DFT results

[r²SCAN-D4//PBE0-D3(BJ)] gas-phase reaction AuMe(NH3) → AuMe + NH3 (remark: this method missed its lab check): bond dissociation enthalpy at 298 K = 122.5 kJ mol⁻¹
[r²SCAN-D4//PBE0-D3(BJ)] gas-phase reaction Ru(acnac)2 → Ru(acnac) + acnac, acnac: 4-methylamino-3-penten-2-onato (remark: not checked against measurements): bond dissociation enthalpy at 298 K = 436.7 kJ mol⁻¹